The band of the rock of CH3 bonded to N (mixed with the rock of CH3 bonded to C; the higher in wavenumber of 2 such; 2 modes per cell) at the reacting site before the step O-H* + (O)2Hf(NEtMe)2* → (O)3Hf(NEtMe)* + HNEtMe (earlier: Hf(NEtMe)4 binds at O-H and loses NEtMe as HNEtMe, then the grafted group loses NEtMe as HNEtMe to another O-H) on amorphous SiO2 with 4.1 OH per nm² (1.5 nm² cell) was studied in rev-vdW-DF2 (remark: such values missed their lab check in r2SCAN+rVV10; one small patch, and a learned potential made the glass), where its intensity-weighted band center in the harmonic approximation equals 1199 cm-1.